* BaF₆Fr₂Pb [#146]: PET-MAD-S 1.6 (machine-learned potential) (remark: doubtful) ΔH_mix relative to FrPbF₃ (R3c) and FrBaF₃ (R3c) 5.065 meV per atom